According to optB88-vdW, La2Pd2Si3Ge [Amm2, no. 38] has a D(E) averaged from about 0.4 eV below to about 0.4 eV above E_F of 0.410 states/eV per atom.
According to r2SCAN meta-GGA, Mn-site W in VMnRuCo [F-43m, no. 216] (1/8 substitution) (remark: doubtful) has a D(E) averaged from about 0.4 eV below to about 0.4 eV above E_F of 0.562 states/eV per atom, a spin polarization around the Fermi energy of 49.00 % and a highest spin magnetic moment among all atomic sites of 3.626 μ_B.
At the r2SCAN meta-GGA level, a neutral Zn-on-Ti antisite defect in Ti4Pd4Zn [I4/mmm, no. 139] (calculated in a cell of 27 atoms) shows a D(E) averaged from about 0.4 eV below to about 0.4 eV above E_F of 0.839 states/eV per atom.
According to r2SCAN meta-GGA, a neutral N interstitial defect in NpSbSe [P4/nmm, no. 129] (calculated in a cell of 24 atoms) has a D(E) averaged from about 0.4 eV below to about 0.4 eV above E_F of 0.491 states/eV per atom, a spin polarization around the Fermi energy of 75.35 %, a net spin magnetic moment per cell of 30.33 μ_B and a highest spin magnetic moment among all atomic sites of 3.857 μ_B.
At the r2SCAN meta-GGA level, Sr2ZnGeN [P-1, no. 2] shows a D(E) averaged from about 0.4 eV below to about 0.4 eV above E_F of 0.524 states/eV per atom.
At the HSEsol level, La5Rh2In [Fmmm, no. 69] shows a D(E) averaged from about 0.4 eV below to about 0.4 eV above E_F of 0.854 states/eV per atom.
According to HISS, a neutral Cu vacancy in Ag4CuIn3 [P3m1] (32-atom cell) (remark: doubtful) has a D(E) averaged from about 0.4 eV below to about 0.4 eV above E_F of 0.242 states/eV per atom.
At the r2SCAN meta-GGA level, Mg4YPt2 [P42/mnm, no. 136] shows a D(E) averaged from about 0.4 eV below to about 0.4 eV above E_F of 0.495 states/eV per atom.